DFT results

manganese monosulfide (space group P4_2/mnm), under 2.5 GPa / HSE06 hybrid DFT / calculated energy gap 3.05 eV
CoCu2 (space group P2_1/m) / SevenNet-l3i5 (machine-learned potential) (remark: not the ground state) / incompressibility 201 GPa
Ti2Co2SiGe (space group Pm), Pm order with 42% unlike pairs / r2SCAN meta-GGA / crystallographic density D_x 6.600 g/cm3 / mean nearest-neighbor separation 2.397 Å / cell parameter a 6.150 Å / unit-cell edge length b 3.733 Å / cell length c 13.78 Å / β (conventional cell) 90.25 deg
ZrRhAu (space group I4mm) / MACE-MPA-0 (machine-learned potential) / shear modulus (VRH average) 52.38 GPa / VRH Young's modulus 139.5 GPa / C11 165.8 GPa / C12 128.5 GPa / C13 105.5 GPa / C33 239.7 GPa
In2LaNiRu (space group P4/nmm) / DFT (PBEsol) / electronic density of states near the Fermi level (within about 0.2 eV) 0.531 states/eV per atom
CoNiPd4Sn2 (space group Pmmm) / DFT (PBEsol) / minimum optical phonon frequency ω_min at the Γ point (imaginary modes negative) 96.20 cm-1
CoOSc2 (space group R-3m) / DFT (PBEsol) / electronic density of states near the Fermi level (within about 0.2 eV) 0.676 states/eV per atom / Fermi velocity averaged over the Fermi surface 3.137 10⁵ m/s / shear modulus (VRH average) 60.45 GPa / VRH Young's modulus 158.5 GPa / C11 231.0 GPa / C12 86.48 GPa
CrHf2Mn (space group Fm-3m), uniaxial strain ∥ [111]: -3% / r2SCAN meta-GGA / magnetic moment 0.70 μ_B/atom
Co4Mn2Pt3 (space group C2/m), (001) plane strained biaxially by -3.6% / DFT (PBEsol) / longest center-to-vertex distance in the Pt coordination polyhedron 2.738 Å / out-of-plane strain normal to (001) 3.186 %
Fe6Ti5V (space group Immm) / SevenNet-l3i5 (machine-learned potential) / volume per atom 12.8 A^3/atom
Cu7Sn (space group Fm-3m) / r2SCAN meta-GGA / cell parameter a 7.428 Å / crystallographic density D_x 9.133 g/cm3 / mean nearest-neighbor separation 2.626 Å
N2STi2 (space group P-3m1) / r2SCAN+D3(BJ) / ΔE_f -1.67 eV/atom
ordered PbS0.625Se0.125Te0.25 (space group P2/m) / optB88-vdW (remark: doubtful) / CBM effective mass 0.15 m_0
Au8Mo (space group I4/mmm) / MACE-MPA-0 (machine-learned potential) (remark: doubtful: it relaxed to a cell whose proportions differ from the given one's by over 8%; without LO-TO splitting) / highest-frequency Γ mode without LO–TO splitting 128 cm-1
SnZn6 (space group R-3m) / DFT (PBEsol) / volume per atom 16.6 A^3/atom
Pt3S3Se5Sn (space group Pm) / rev-vdW-DF2 / ΔE_f -0.41 eV/atom
ordered Cs0.5Rb0.5Br0.5I0.5 (space group P4/mmm), uniaxial strain ∥ [100]: -2% / optB88-vdW (remark: without LO-TO splitting) / highest-frequency Γ mode without LO–TO splitting 94 cm-1
InMnRh2 (space group P4/mmm) / AM05 / electronic density of states near the Fermi level (within about 0.2 eV) 0.713 states/eV per atom / Fermi velocity averaged over the Fermi surface 2.336 10⁵ m/s / spin polarization around the Fermi energy 68.59 % / maximum site-projected spin moment 3.658 Bohr magnetons
AlAu2Cu5 (space group I4/mmm), cell parameters taken from Cu5Zn2Al / DFT (PBEsol) / incompressibility 241 GPa
Fe2Hf3Ni (space group I4/mmm) / r2SCAN meta-GGA / ΔE_f -0.19 eV/atom
Co2Fe3Ni6Pd (space group Pmm2) / TM / electronic density of states near the Fermi level (within about 0.4 eV) 0.707 states/eV per atom / spin polarization around the Fermi energy -54.18 % / maximum site-projected spin moment 2.945 Bohr magnetons
zinc(II) sulfide (space group P6_3mc), uniaxial strain ∥ [1-100]: +2.25% / DFT (PBEsol) / directionally averaged hole effective mass (harmonic mean) 0.502 m_0 / strain energy E_s 2.745 meV/atom / uniaxial stress (+ tensile, − compressive) 2.243 GPa; vs experiment: unstrained ZnS (phase not stated): hole mass 0.57 m_e (average weighted mass)
BiCu3Se4 (space group P-43m) / r2SCAN-L / volume per atom 23.8 A^3/atom
Cl3CsTa (space group P6_3/mmc) / DFT (PBEsol) (remark: doubtful: the cells may be in different spin or electronic states, so their differences needn't come from the stated change) / volume per atom 26.2 A^3/atom